| Compound | Space group | Functional | Remark | Result |
|---|---|---|---|---|
| Pb1 Sb2 Si1 | R3m, #160 | PBEsol | - | electronic DOS in a window of about ±0.2 eV centered on the Fermi energy 0.417 states/eV per atom; Fermi-surface average of vF 6.377 10⁵ m/s |
| Li1 Mg1 Sn1 | F-43m, #216 | PBEsol | without LO-TO splitting | highest-frequency Γ mode without LO–TO splitting 390 1/cm |